First-principles data

1. ordered In$_{0.5}$Ga$_{0.5}$P$_{0.75}$As$_{0.25}$, thin (11$\bar{2}$0)-oriented layer, ~10 Å thick, indexed on the ordered crystal's axes, outermost As replaced by Sb: GGA-PBEsol E$_{vac}$ − E$_{CBM}$ 3.9 eV